First-principles data

## NbNiAl₂(100) [I4̄m2], 3.8 Å film
DFT (PBE) results
remark: doubtful
density of states within about 0.2 eV of the Fermi level: 0.615 states/eV per atom

## Li₂NbBiO₆(112̄0) [R3̄], 7.9 Å film
DFT (PBE) results
ionization energy: 7.03 eV